DFT results

Within DFT-PBEsol, monoclinic Fe$_{2}$Pt (space group C2/m) (at 9 GPa) is found to have a calculated VBM–CBM gap of 0.00 eV.